When magnesium iron boride (MgFeB4) [Cmmm] is calculated with DFT-r2SCAN, the formation energy is -0.21 eV atom⁻¹.
We ran DFT-r2SCAN on intermetallic ScNi4Pt [F-43m] and found that its mean Sc Bader volume is 9.6 Å^3, its mean Ni Bader volume is 11.6 Å^3 and its mean Pt Bader volume is 19.7 Å^3.
When Cs2TaCl4F2 [C2/m] is calculated with r2SCAN+rVV10, the mean Cs Bader volume is 36.4 Å^3, the mean Ta Bader volume is 11.6 Å^3, the mean Cl Bader volume is 32.2 Å^3 and the mean F Bader volume is 17.8 Å^3.
When intermetallic Hf3TaRu4 [P4/mmm] is calculated with DFT-r2SCAN, the G-modulus is 95.1 GPa, the Young's modulus is 250 GPa, the ν is 0.31, the ρ_calc is 14.1 g cm⁻³, the bulk modulus (K) is 222 GPa and the A_U is 0.07.
We ran r2SCAN+rVV10 on rubidium barium neptunium selenide (Rb3Ba2NpSe6) [C2/m] and found that its Rb 4p orbital occupancy per atom is 6.0, its occupied Rb 4p band center relative to the valence band maximum is -10.42 eV, its Ba 5p orbital occupancy per atom is 6.0, its occupied Ba 5p band center relative to the valence band maximum is -12.06 eV, its Np 6d orbital occupancy per atom is 2.5 and its Np 5f orbital occupancy per atom is 3.9.
We ran DFT-r2SCAN on intermetallic Sc6PdIn2 [P-62m] (remark: metallic, and in good metals electrons carry most of the heat) and found that its bulk modulus divided by modulus of rigidity is 1.97, its longitudinal sound velocity is 5.00 km s⁻¹, its shear wave velocity is 2.75 km s⁻¹, its Debye sound velocity v_D is 3.07 km s⁻¹, its Θ_D is 322 K and its minimum lattice thermal conductivity is 0.73 W/mK.
We ran DFT-r2SCAN on ScTiC2 [P63/mmc] and found that its Ti quadrupolar coupling magnitude is 18.8 MHz, its highest-frequency Ti NQR line is 4.02 MHz, its electric field gradient V_zz at C is 2.91 ×10²¹ V/m² and its C-site field-gradient asymmetry parameter is 0.00.
We ran r2SCAN+rVV10 shifted to the HSE06 gap on potassium sodium selenide (KNaSe) [Pnma] and found that its energy at which direct absorption first reaches 1 per micrometre is 3.17 eV, its calculated absorption onset relative to the band gap is 0.06 eV, its energy at which direct absorption first reaches 10 per micrometre is 4.08 eV, its α_dir(589 nm) is 0.00 per μm and its ideal solar cell efficiency η (thickness L = 0.5 μm, direct absorption) is 3.0 %.
We ran DFT-r2SCAN on zirconium osmium carbide (Zr4Os2C) [Fd-3m] (remark: metallic, and in good metals electrons carry most of the heat) and found that its bulk modulus divided by modulus of rigidity is 2.29, its longitudinal sound velocity is 5.44 km s⁻¹, its shear wave velocity is 2.86 km s⁻¹, its Debye sound velocity v_D is 3.19 km s⁻¹, its Θ_D is 368 K and its minimum lattice thermal conductivity is 0.93 W/mK.
We ran DFT-r2SCAN on yttrium rhodium copper germanide (Y2Rh3CuGe4) [P-4m2] and found that its G-modulus is 30.5 GPa, its Young's modulus is 85.2 GPa, its ν is 0.40, its ρ_calc is 7.98 g cm⁻³, its bulk modulus (K) is 137 GPa and its A_U is 1.4.
We ran DFT-r2SCAN on Ca5Au2Ga2 [Cmce] and found that its formation energy is -0.59 eV atom⁻¹.
We ran DFT-r2SCAN on silver zinc fluoride (AgZnF3) [R-3] and found that its effective mass of electrons in the (001) plane is 0.49 mₑ and its electron effective mass along [001] is 0.46 mₑ.
We ran DFT-r2SCAN on BaLaPd4Sn2 [P-6m2] and found that its ρλ product along the least favorable axis is 72.8 ×10⁻¹⁶ Ω m².
When PdAs2F8 [C2/m] is calculated with r2SCAN+rVV10, the conduction-band effective mass along b is 0.82 mₑ and the electron effective mass along a is 1.9 mₑ.
When lanthanum yttrium telluride (La2YTe4) [I-42d] is calculated with r2SCAN+rVV10, the formation energy is -1.76 eV atom⁻¹.
We ran DFT-r2SCAN on intermetallic Ta2Mn3Co [R-3m] (remark: metallic, and in good metals electrons carry most of the heat) and found that its bulk modulus divided by modulus of rigidity is 1.45, its longitudinal sound velocity is 5.50 km s⁻¹, its shear wave velocity is 3.30 km s⁻¹, its Debye sound velocity v_D is 3.65 km s⁻¹, its Θ_D is 453 K and its minimum lattice thermal conductivity is 1.2 W/mK.
When intermetallic Ag6Au [R-3m] is calculated with DFT-r2SCAN, the mean Ag Bader volume is 17.0 Å^3 and the mean Au Bader volume is 20.1 Å^3.
When Na2MnGeBr6 [R3] is calculated with DFT-HSE06, the calculated smallest direct gap is 3.70 eV.
We ran DFT-r2SCAN on Sn(BF4)F [Cc] and found that its r²SCAN bandgap excluding SOC is 5.14 eV.
We ran DFT-r2SCAN on intermetallic La4Sc [R-3m] and found that its plasma frequency is 2.41 eV, its rms Fermi velocity ⟨v_F²⟩^(1/2) is 2.72 ×10⁵ m/s, its product of electrical resistivity ρ and carrier mean free path λ is 25.2 ×10⁻¹⁶ Ω m², its minimum plasma frequency is 2.01 eV, its maximum plasma frequency is 2.59 eV and its ρ × λ (best axis) is 22.3 ×10⁻¹⁶ Ω m².
We ran DFT-HSE06 on tantalum vanadium molybdenum oxide (TaV2MoO6) [R3] and found that its calculated band gap is 2.20 eV.
When titanium niobium selenide (Ti3NbSe8) [R-3m] is calculated with r2SCAN+rVV10, the g(E_F) is 0.44 per eV per atom.
When platinum telluride (PtTe5) [P2/m] is calculated with r2SCAN+rVV10, the formation energy is -0.17 eV atom⁻¹.
When BZT (Ba3ZnTa2O9) is calculated with DFT-r2SCAN, the O 2p orbital occupancy per atom is 5.1 and the occupied O 2p band center relative to the valence band maximum is -1.85 eV.